Computed values

Q: What does ωB97X-D3(BJ) give for gaseous ZnH(OtBu)⁺ (doublet, cation of: (tert-butoxo)hydridozinc)?
A: The zero-point energy correction is 3.548 eV.

Task: estimate the ωB97X-D3(BJ) result for gaseous ZrH4⁺ (doublet, rearranged, cation of: zirconium tetrahydride).
Answer: zero-point energy correction 0.762 eV, ω_min (harmonic) 388 cm-1 and largest harmonic wavenumber 3341 cm-1

Q: What does ωB97X-D3(BJ) give for gaseous SiH2(vinyl)⁻ (singlet, anion of: dihydrido(vinyl)silicon)?
A: The zero-point energy correction is 1.517 eV, the ω_min (harmonic) is 183 cm-1 and the largest harmonic wavenumber is 3162 cm-1.

Q: What does ωB97X-D3(BJ) give for gaseous Zr(NH2) (name: amidozirconium) (remark: a ground state's spin is unsure)?
A: The zero-point energy correction is 0.632 eV.

Task: estimate the ωB97X-D3(BJ) result for gaseous WF3(OH) (name: trifluoro(hydroxo)tungsten).
Answer: zero-point energy correction 0.541 eV, ω_min (harmonic) 108 cm-1 and largest harmonic wavenumber 3963 cm-1

Q: What does ωB97X-D3(BJ) give for gaseous H2O2⁻ (doublet, rearranged, anion of: hydrogen peroxide)?
A: The zero-point energy correction is 0.576 eV.

Task: estimate the ωB97X-D3(BJ) result for gaseous Cu(NH2)2⁻ (singlet, anion of: diamidocopper).
Answer: zero-point energy correction 1.301 eV, ω_min (harmonic) 158 cm-1 and largest harmonic wavenumber 3551 cm-1

Q: What does ωB97X-D3(BJ) give for gaseous AlH2(OEt)⁺ (doublet, cation of: ethoxodihydridoaluminium)?
A: The zero-point energy correction is 2.176 eV.

Q: What does ωB97X-D3(BJ) give for gaseous SnEt2Cl2 (name: dichlorodiethyltin)?
A: The zero-point energy correction is 3.644 eV.

Task: estimate the ωB97X-D3(BJ) result for gaseous In(tBu)2⁻ (singlet, anion of: bis(tert-butyl)indium).
Answer: zero-point energy correction 6.487 eV

Q: What does ωB97X-D3(BJ) give for gaseous Mg(OH)(OEt)⁻ (doublet, anion of: ethoxo(hydroxo)magnesium)?
A: The zero-point energy correction is 2.219 eV.

Task: estimate the ωB97X-D3(BJ) result for gaseous HfClBr2 (name: dibromochlorohafnium).
Answer: zero-point energy correction 0.068 eV

Q: What does ωB97X-D3(BJ) give for gaseous MoCl3(NH2) (name: amidotrichloromolybdenum)?
A: The zero-point energy correction is 0.797 eV, the ω_min (harmonic) is 81 cm-1 and the largest harmonic wavenumber is 3658 cm-1.

Q: What does ωB97X-D3(BJ) give for gaseous TeHF⁺ (doublet, cation of: fluorohydridotellurium)?
A: The zero-point energy correction is 0.226 eV.

Q: What does ωB97X-D3(BJ) give for gaseous ZnMe2(NHMe2) (name: (dimethylamine)dimethylzinc)?
A: The zero-point energy correction is 4.509 eV.

Q: What does ωB97X-D3(BJ) give for gaseous BaO⁻ (doublet, anion of: barium monoxide)?
A: The zero-point energy correction is 0.040 eV and the harmonic frequency is 642 cm-1.

Q: What does ωB97X-D3(BJ) give for gaseous Ag(Me-amd)⁻ (doublet, rearranged, anion of: (N,N'-dimethylacetamidinato)silver)?
A: The zero-point energy correction is 3.538 eV.

Task: estimate the ωB97X-D3(BJ) result for gaseous TiEtCl (name: chloro(ethyl)titanium).
Answer: zero-point energy correction 1.735 eV

Task: estimate the ωB97X-D3(BJ) result for gaseous GeH2Et⁻ (singlet, anion of: ethyldihydridogermanium).
Answer: zero-point energy correction 2.110 eV

Q: What does ωB97X-D3(BJ) give for gaseous PtCl(CO)⁺ (singlet, cation of: carbonylchloroplatinum)?
A: The zero-point energy correction is 0.260 eV.

Task: estimate the ωB97X-D3(BJ) result for gaseous Re(OH) (name: hydroxorhenium).
Answer: zero-point energy correction 0.328 eV

Task: estimate the ωB97X-D3(BJ) result for gaseous PtBr2(CO)2 (name: dibromodicarbonylplatinum).
Answer: zero-point energy correction 0.515 eV, ω_min (harmonic) 64 cm-1 and largest harmonic wavenumber 2270 cm-1

Task: estimate the ωB97X-D3(BJ) result for gaseous MoOBr2⁺ (doublet, cation of: dibromooxomolybdenum).
Answer: zero-point energy correction 0.145 eV

Task: estimate the ωB97X-D3(BJ) result for gaseous MoCl3(OEt)⁺ (doublet, cation of: trichloro(ethoxo)molybdenum).
Answer: zero-point energy correction 2.044 eV